Simulation summary

* TaMoS3Se (P3m1), -1% uniaxial strain along [1-100]: DFT-LDA density of states N(E) averaged over approximately EF ± 0.2 eV 0.442 states/eV per atom, E_strain 1.120 meV atom⁻¹, uniaxial tensile stress (negative in compression) -1.898 GPa
* Si2TaTi (P-6m2), uniaxial strain ε = +1.2% along [001]: DFT (PBE) density of states N(E) averaged over approximately EF ± 0.2 eV 0.473 states/eV per atom, mean carrier speed at the Fermi energy 6.034 10⁵ m/s
* ReS4Ti (P-6m2): r2SCAN meta-GGA density of states N(E) averaged over approximately EF ± 0.2 eV 0.671 states/eV per atom
* Bi2GaTl (P4/mmm), under 6 GPa pressure: LAK (remark: doubtful) density of states N(E) averaged over approximately EF ± 0.2 eV 0.390 states/eV per atom
* LaTe4V (P2/m): DFT-LDA density of states N(E) averaged over approximately EF ± 0.2 eV 0.846 states/eV per atom, spin polarization near the Fermi level 56.24 %, highest spin moment of any atom 1.822 Bohr magnetons
* AuCuMg2Si2 (F222), on the lattice of AuCuZn2Si2: DFT (PBEsol) density of states N(E) averaged over approximately EF ± 0.2 eV 0.367 states/eV per atom
* BaCaGe2Zn2 (P-6m2): DFT (PBE) density of states N(E) averaged over approximately EF ± 0.2 eV 0.371 states/eV per atom, GH 28.55 GPa, E_Hill 69.99 GPa, c11 100.7 GPa, c12 30.36 GPa, c13 16.64 GPa
* FeMn3Zn4 (P4/mmm), +2% biaxial strain parallel to (001): DFT (PBEsol) density of states N(E) averaged over approximately EF ± 0.2 eV 0.615 states/eV per atom, spin polarization near the Fermi level -40.57 %, highest spin moment of any atom 2.762 Bohr magnetons, E_strain 3.057 meV atom⁻¹, mean in-plane stress σ∥ (positive = tensile) 1.948 GPa
* NbReTe4 (P3m1): r²SCAN+rVV10 density of states N(E) averaged over approximately EF ± 0.2 eV 0.608 states/eV per atom, spin polarization near the Fermi level 12.61 %, highest spin moment of any atom 1.404 Bohr magnetons
* NiSi2 (nickel disilicide) (Fm-3m): r2SCAN meta-GGA density of states N(E) averaged over approximately EF ± 0.2 eV 0.277 states/eV per atom, mean carrier speed at the Fermi energy 6.838 10⁵ m/s
* hexagonal close-packed rhenium: DFT (PBE) density of states N(E) averaged over approximately EF ± 0.2 eV 0.870 states/eV per atom, mean carrier speed at the Fermi energy 5.378 10⁵ m/s
* InAlPSb (Pmm2): DFT (PBE) density of states N(E) averaged over approximately EF ± 0.2 eV 0.366 states/eV per atom, mean carrier speed at the Fermi energy 9.425 10⁵ m/s